Ca₆Al₂O (space group C2/m) / HSE / free path beyond which half of the heat is carried at 300 K by the Boltzmann equation in HSE06 6.5 nm / share of the heat-carrying phonons' scattering that is by four-phonon collisions at 300 K by the Boltzmann equation in HSE06 14.3 %
In2Ti6Si2O(PO4)12 (space group R-3) / Boltzmann equation in r²SCAN / share of the lattice thermal conductivity that is tunnelling between modes at 300 K by the Boltzmann equation in r2SCAN 52.32 % / mean width of the phonons, as a share of their frequency, in r2SCAN at 300 K 3.6 %